Calculated properties

HSE06-D3(BJ) on r2SCAN+rVV10 geometries predicts that parallel-stacked CdI$_2$-type ZnBr$_2$-on-PtSe$_2$ bilayer, AbC BcA (sites lettered from the bottom, anions in capitals, strained to a common lattice) (remark: not checked against measurements; sensitive to the layer spacing, which this method didn't relax) has an energy relative to AbC AbC stacking of 0.22 meV per unit cell.

r2SCAN+rVV10 gives SnS$_2$ under HfSSe (S-Hf-Se from the bottom), AbC CaB-stacked bilayer (sites lettered from the bottom, anions in capitals, strained to a common lattice) (remark: not checked against measurements) an energy relative to AbC AbC stacking of 74.10 meV per unit cell, an interlayer spacing between the facing atomic planes of 3.679 Å and an electrostatic potential step (vacuum above minus below) of -113.6 mV.

HSE06-D3(BJ) on r2SCAN+rVV10 geometries gives a vertically stacked bilayer of HfSSe over HfS$_2$ (HfSSe ordered Se-Hf-S from below) in AbC BcA stacking (sites lettered from the bottom, anions in capitals, strained to a common lattice) (remark: not checked against measurements; sensitive to the layer spacing, which this method didn't relax) an energy relative to AbC AbC stacking of 32.69 meV per unit cell.

HSE06-D3(BJ) on r2SCAN+rVV10 geometries predicts that bilayer CaCl$_2$ in the CdI$_2$ structure, parallel, AbC BcA stacked (sites lettered from the bottom, anions in capitals) (remark: not checked against measurements; sensitive to the layer spacing, which this method didn't relax) has an energy relative to AbC AbC stacking of -14.51 meV per unit cell.

rev-vdW-DF2 predicts that a bilayer of SnSSe (Se-Sn-S from the bottom) on ZrS2 midway between AbC AbC and AbC BcA stacking (sites lettered from the bottom, anions in capitals, strained to a common lattice) (remark: not checked against measurements; sensitive to the choice of valence shells) has an energy relative to AbC AbC stacking of 20.45 meV per unit cell and an interlayer spacing between the facing atomic planes of 3.125 Å.

HSE06-D3(BJ) on r2SCAN+rVV10 geometries predicts that a bilayer of ZrSSe (Se-Zr-S from the bottom) on SnSe2 midway between AbC AbC and AbC BcA stacking (sites lettered from the bottom, anions in capitals, strained to a common lattice) (remark: not checked against measurements; sensitive to the layer spacing, which this method didn't relax) has an energy relative to AbC AbC stacking of 36.18 meV per unit cell.

HSE06-D3(BJ) on r2SCAN+rVV10 geometries gives a vertically stacked bilayer of SnSSe over PtSe$_2$ (SnSSe ordered S-Sn-Se from below) in AbC BcA stacking (sites lettered from the bottom, anions in capitals, strained to a common lattice) (remark: not checked against measurements; sensitive to the layer spacing, which this method didn't relax) an energy relative to AbC AbC stacking of 11.76 meV per unit cell.